Calculated properties

DD-PBE0 on HSE06 geometries gives carbon-site boron neighboring interstitial fluorine in 4H-silicon carbide (4H polytype, charge -1, spin 1/2, on the quasi-cubic site of C, about Cs symmetry, nucleus: Si with 1 F at 1.88 Å, 3 C at 1.88 to 1.94 Å and 1 B at 2.03 Å, 2.03 Å from the atom with the most spin, mean of 2 alike) (remark: this charge is never the stable one; the isotropic part lacks core polarization) an isotropic ²⁹Si hyperfine coupling a of -58.0 MHz and an axial ²⁹Si hyperfine coupling b (A∥ = a + 2b) of -12.1 MHz.